First-principles data

N12 gives NbMn8Ni3 (P3m1, no. 156) (remark: doubtful) a formation energy per atom of 0.01 eV per atom. PBEsol predicts that Li2CoCrO4 (C2/m) has a formation energy per atom of -1.86 eV per atom. r²SCAN gives CdHgSSe (Ima2, no. 46) a formation energy per atom of -0.49 eV per atom. r²SCAN predicts that CaAl2Bi2 (P6_3/mmc, no. 194) has a formation energy per atom of -0.33 eV per atom.